tetragonal W₅Ir₄Ni in P4/mmm, tetragonal / DFT-LDA (remark: doubtful: it includes the strain energy of another functional's geometry) / energy of formation: -0.22 eV/atom
rhombohedral Sc₄RhAu₂Ag in R3̄m, rhombohedral / DFT-LDA (remark: doubtful: it includes the strain energy of another functional's geometry) / energy of formation: -0.75 eV/atom
Ca2RuH6 in Fm-3m / HSE06 hybrid DFT / energy of formation: -0.73 eV/atom
monoclinic BaSr₂Au₃O₆ in C2/m, monoclinic / DFT (PBEsol) / energy of formation: -1.42 eV/atom
MgZnGeO4 in Cm / SevenNet-0+D3(BJ) (machine-learned potential) / energy of formation: -1.86 eV/atom
hexagonal LaCu₃ in P6₃/mmc, hexagonal / PET-OMat-S (machine-learned potential) / energy of formation: -0.13 eV/atom
tetragonal AuSnSb₂ in I4̄2d, tetragonal / HSE06 hybrid DFT (remark: doubtful: it includes the strain energy of another functional's geometry) / energy of formation: 0.02 eV/atom
monoclinic In₂Al₂SSe₃ in Pm, monoclinic / PET-MAD-S 1.6+D3(BJ) (machine-learned potential) / energy of formation: -0.80 eV/atom
PoBiBr in P3m1 / rVV10 / energy of formation: -0.57 eV/atom
Y3IrCu2Al3 in P-62m / DFT (PBEsol) / energy of formation: -0.60 eV/atom
Bi4Te3S3 in Pmn21 / rev-vdW-DF2 / energy of formation: -0.28 eV/atom
monoclinic Mo₄ReS₉Te in Cm, monoclinic / r2SCAN+D3(BJ) / energy of formation: -0.85 eV/atom